DFT results

Within PBEsol, Ce3 Lu1 S1 Se1 Te2 (space group #6) is found to have an average nearest-neighbor distance at the 6-coordinate Ce site of 2.990 Å.